compound; space group; case; method; remark; thermopower S with 1e+18 carriers/cm³ at 900 K [μV/K]; thermopower S with 1e+19 carriers/cm³ at 900 K [μV/K]; thermopower S with 1e+20 carriers/cm³ at 900 K [μV/K]
AsCuSr; P6₃/mmc, no. 194; hole-type charge carriers; r²SCAN with spin–orbit coupling; The undoped crystal's own electrons and holes change the coefficient by 10 μV/K or more up to 10¹⁹ per cm³ at 300 K, up to 10¹⁹ at 600 K and up to 10²⁰ at 900 K, and the second set's often at heavier doping and lower temperature too. Those values hang on the gap, and on giving electrons and holes the same relaxation time. r2SCAN usually makes a gap too narrow. HSE06 gives these bands a gap of 0.49 eV; 52; 63; 117